Calculated properties

According to DFT (r2SCAN), the point defect V_{Ga}[0] in As1 Ga1 In1 N1 in Pmm2, no. 25 (32 atoms/cell) has a density of states within about 0.4 eV of the Fermi level of 0.191 states/eV per atom.